DFT results

compound & space group & system & method & result & lab value \\
\hline
Ti$_{2}$CuAl & Cmmm & +1.2% uniaxial strain along [100] & DFT (r2SCAN) & lattice parameter a 5.464 Å; b-axis length 7.691 Å; c-axis lattice parameter 2.884 Å; calculated density 5.105 g/cm3; mean NN distance 2.732 Å; shortest Ti–X distance (X in the first shell) 2.732 Å & - \\
Ba$_{2}$PbHf$_{3}$O$_{9}$ & P4/mmm & +0.75% biaxial strain in the (110) plane & DFT-PBE & lattice parameter a 4.191 Å; c-axis lattice parameter 12.64 Å; calculated density 8.683 g/cm3; mean NN distance 2.265 Å; shortest Pb–X distance (X in the first shell) 2.945 Å; distance from Pb to its farthest first-shell neighbor 2.982 Å & - \\
LaFe$_{3}$Sn$_{2}$ & P6/mmm & -0.8% biaxial strain in the (0001) plane & DFT-PBE & lattice parameter a 5.601 Å; c-axis lattice parameter 4.251 Å; calculated density 7.820 g/cm3; mean NN distance 2.764 Å; shortest Sn–X distance (X in the first shell) 2.671 Å; distance from Sn to its farthest first-shell neighbor 2.671 Å & - \\
B2 CoFe & Pm$\bar{3}$m & - & DFT-PBE & lattice parameter a 2.842 Å; calculated density 8.307 g/cm3; mean NN distance 2.461 Å & a = 2.86 Å (wairauite), density 8.2 g/cm³ (wairauite) \\
Ni$_{2}$PCl & P$\bar{4}$m2 & +2% biaxial strain in the (001) plane & DFT-PBE & lattice parameter a 3.171 Å; c-axis lattice parameter 6.499 Å; calculated density 4.670 g/cm3; mean NN distance 2.222 Å; shortest Cl–X distance (X in the first shell) 2.374 Å; distance from Cl to its farthest first-shell neighbor 2.374 Å & - \\
ordered Si$_{0.5}$Sn$_{0.5}$ & P3m1 & - & DFT-PBE & lattice parameter a 4.257 Å; c-axis lattice parameter 10.66 Å; calculated density 4.372 g/cm3; mean NN distance 2.587 Å & - \\
K$_{2}$CoTiO$_{4}$ & Pmm2 & at 12 GPa & DFT-PBEsol & lattice parameter a 2.897 Å; b-axis length 4.369 Å; c-axis lattice parameter 6.811 Å; calculated density 4.795 g/cm3; mean NN distance 2.032 Å; shortest K–X distance (X in the first shell) 2.361 Å & - \\
RuCo2PtSi8 & R3m & -2% biaxial strain in the (0001) plane & DFT-PBE & lattice parameter a 3.782 Å; c-axis lattice parameter 40.89 Å; calculated density 6.280 g/cm3; mean NN distance 2.336 Å; shortest Co–X distance (X in the first shell) 2.248 Å; distance from Co to its farthest first-shell neighbor 2.354 Å & - \\
Ni$_{2}$OS & P$\bar{6}$m2 & at 10 GPa & DFT-PBEsol & lattice parameter a 3.051 Å; c-axis lattice parameter 5.008 Å; calculated density 6.803 g/cm3; mean NN distance 2.151 Å & - \\
ordered CeSn$_{0.5}$Si$_{0.5}$O$_{4}$ & I$\bar{4}$m2 & - & DFT-PBE & lattice parameter a 7.177 Å; c-axis lattice parameter 6.654 Å; calculated density 5.377 g/cm3; mean NN distance 1.890 Å; shortest Ce–X distance (X in the first shell) 2.224 Å; distance from Ce to its farthest first-shell neighbor 2.395 Å & - \\
In$_{2}$SbBi & P4mm & - & PBE+D3(BJ) & lattice parameter a 4.870 Å; c-axis lattice parameter 4.817 Å; calculated density 8.144 g/cm3; mean NN distance 3.064 Å & - \\
In$_{2}$GaSbAs$_{2}$ & P3m1 & +1.6% uniaxial strain along [0001] & DFT-PBEsol & lattice parameter a 4.291 Å; c-axis lattice parameter 10.80 Å; calculated density 5.503 g/cm3; mean NN distance 2.625 Å; shortest As–X distance (X in the first shell) 2.581 Å; distance from As to its farthest first-shell neighbor 2.667 Å & - \\